## Al2PAs (space group P-4m2, #115), at p = 8 GPa
DFT-LDA results
volume: 19.7 Å³/atom